Simulation summary

Crystal & Space group & Functional & Average DOS within approximately ±0.4 eV of the Fermi level [states/eV per atom] \\
\hline
Pt8Ge3Si5 & Cm & DFT-PBEsol & 0.253 \\